Calculated properties

With r2SCAN+rVV10, we obtain for the reaction Si-H* + MoO2Cl2 → Si-MoO2Cl* + HCl (ligand exchange on a hydrogen-ended surface) on Si(110), with one H on each top Si atom (1.25 nm² cell) a length of the new Mo-Si bond in the product of 2.57 Å.